At the WC level, nickel monoboride (NiB) (I4_1/amd) (remark: doubtful: it includes the strain energy of another functional's geometry) shows an E − E(Cmcm) of 13.78 meV atom⁻¹. At the BLYP level, magnesium selenate (MgSeO4) (I-4) (remark: doubtful: it includes the strain energy of another functional's geometry) shows an E − E(Cmcm) of -16.50 meV atom⁻¹. According to LDA, InVO4 (Pnc2) (remark: doubtful: it includes the strain energy of another functional's geometry) has an E − E(Cmcm) of 16.91 meV atom⁻¹. According to r²SCAN+rVV10, wolframite-type MgMoO4 (P2/c) has an E − E(Cmcm) of -23.22 meV atom⁻¹. At the HSE06 level, zirconium monosilicide (ZrSi) (F-43m) (remark: doubtful: it includes the strain energy of another functional's geometry) shows an E − E(Cmcm) of 1429 meV atom⁻¹. At the PBEsol+D3(BJ) level, akimotoite (magnesium metasilicate) (remark: doubtful: it includes the strain energy of another functional's geometry) shows an E − E(Cmcm) of -106.7 meV atom⁻¹. According to LDA, the niobium silicide NbSi (Pm-3m) (remark: doubtful: it includes the strain energy of another functional's geometry) has an E − E(Cmcm) of 374.7 meV atom⁻¹. At the HSE06 level, zirconium disilicide (ZrSi2) (I4/mmm) (remark: doubtful: it includes the strain energy of another functional's geometry) shows an E − E(Cmcm) of 322.4 meV atom⁻¹. At the PET-MAD-S 1.6 (machine-learned potential) level, low-cristobalite AlPO4 (C2221) shows an E − E(Cmcm) of -45.02 meV atom⁻¹.